Simulation summary

formula, symmetry, case, theory, remark, result
Ba2Ag, I4/mmm, -, DFT-PBEsol, -, average DOS within approximately ±0.2 eV of the Fermi level 0.934 states/eV per atom; average Fermi velocity 3.870 10⁵ m/s; G_VRH 10.37 GPa; E_Hill 25.95 GPa; C11 37.21 GPa; C12 10.05 GPa
Ti3Si5C8, Pm, "neutral Ti vacancy (V_Ti) (site 1 of 3), supercell size: 32 atoms, reference: pure elements", optB88-vdW, doubtful: it includes the strain energy of another functional's geometry, formation energy 3.44 eV